Simulation summary

At the PBEsol level, Nb2TiC3 in C2/m, No. 12 shows a density ρ of 7.00 g/cc, an energy relative to the most stable decomposition products of -1 meV atom⁻¹ and a DOS at EF of 0.32 per eV per atom.